| compound | space group | functional | result | measured |
|---|---|---|---|---|
| Na2CaThF8 | No. 119 | r2SCAN shifted to the HSE06 gap | static index of refraction (electronic only) 1.47; optical dielectric constant 2.15; real part of the complex refractive index at 589 nm 1.47; double refraction at long wavelengths 0.005; optical birefringence at 589 nm 0.005; constringence 93 | - |
| C12H6CdF2N2O4 | No. 15 | r2SCAN+rVV10 shifted to the HSE06 gap | static index of refraction (electronic only) 1.76; optical dielectric constant 3.11; real part of the complex refractive index at 589 nm 1.80; double refraction at long wavelengths 0.314; optical birefringence at 589 nm 0.348; constringence 28 | - |
| K3Bi2ScSe6 | No. 12 | r2SCAN+rVV10 shifted to the HSE06 gap | static index of refraction (electronic only) 2.80; optical dielectric constant 7.86; real part of the complex refractive index at 589 nm 3.23; double refraction at long wavelengths 0.357; optical birefringence at 589 nm 0.639; absorption threshold for vertical transitions at α = 1 μm⁻¹ 2.75 eV | - |
| Ba3NdIrO6 | R-3c | r2SCAN shifted to the HSE06 gap | static index of refraction (electronic only) 2.15; optical dielectric constant 4.64; real part of the complex refractive index at 589 nm 2.24; double refraction at long wavelengths 0.143; optical birefringence at 589 nm 0.179; constringence 16 | - |
| Hg2AsCl | No. 51 | r2SCAN+rVV10 shifted to the HSE06 gap | static index of refraction (electronic only) 2.89; optical dielectric constant 8.34; real part of the complex refractive index at 589 nm 3.52; double refraction at long wavelengths 0.870; optical birefringence at 589 nm 1.739; absorption threshold for vertical transitions at α = 1 μm⁻¹ 1.40 eV | - |
| K4CeDy3S8 | No. 166 | r2SCAN+rVV10 shifted to the HSE06 gap | static index of refraction (electronic only) 2.01; optical dielectric constant 4.04; real part of the complex refractive index at 589 nm 2.06; double refraction at long wavelengths 0.088; optical birefringence at 589 nm 0.102; constringence 26 | - |
| TlAu3O6 | C2/m | r2SCAN+rVV10 shifted to the HSE06 gap | static index of refraction (electronic only) 2.55; optical dielectric constant 6.52; real part of the complex refractive index at 589 nm 2.74; double refraction at long wavelengths 0.610; optical birefringence at 589 nm 0.726; absorption threshold for vertical transitions at α = 1 μm⁻¹ 3.02 eV | - |
| FeC6O2N6H8 | C2/m | r2SCAN+rVV10 shifted to the HSE06 gap | static index of refraction (electronic only) 1.65; optical dielectric constant 2.72; real part of the complex refractive index at 589 nm 1.67; double refraction at long wavelengths 0.402; optical birefringence at 589 nm 0.430; constringence 42 | - |
| Ba2Sr3Nb10O30 | No. 1 | r2SCAN shifted to the HSE06 gap | static index of refraction (electronic only) 2.16; optical dielectric constant 4.65; real part of the complex refractive index at 589 nm 2.23; double refraction at long wavelengths 0.076; optical birefringence at 589 nm 0.088; constringence 23 | Sr0.6Ba0.4Nb2O6 (alloy): refractive index 2.31 (at 632.8 nm, polycrystalline sol-gel film on fused silica, ellipsometry) |
| CaAg2(CO3)2 | No. 147 | r2SCAN+rVV10 shifted to the HSE06 gap | static index of refraction (electronic only) 1.74; optical dielectric constant 3.04; real part of the complex refractive index at 589 nm 1.77; double refraction at long wavelengths 0.115; optical birefringence at 589 nm 0.121; constringence 47 | - |
| C7H7ClO2S | No. 14 | r2SCAN+rVV10 shifted to the HSE06 gap | static index of refraction (electronic only) 1.75; optical dielectric constant 3.08; real part of the complex refractive index at 589 nm 1.79; double refraction at long wavelengths 0.238; optical birefringence at 589 nm 0.266; constringence 29 | - |
| C11H14N4O2 | No. 1 | r2SCAN+rVV10 shifted to the HSE06 gap | static index of refraction (electronic only) 1.66; optical dielectric constant 2.76; real part of the complex refractive index at 589 nm 1.68; double refraction at long wavelengths 0.039; optical birefringence at 589 nm 0.042; constringence 41 | - |